Simulation summary

Formula	Space group	System	Theory	Remark	Formation enthalpy [eV]
Hf3Zr2C2N3	I4mm	neutral C vacancy (next to 5 Hf and 1 Zr), 50-atom cell, from the pure elements	r2SCAN meta-GGA	-	2.0
Mg4ZrNb3N8	R-3m	neutral N vacancy (next to 3 Mg and 3 Nb), 32-atom cell, from the pure elements	HSE06 hybrid DFT	doubtful: it includes the strain energy of another functional's geometry	2.7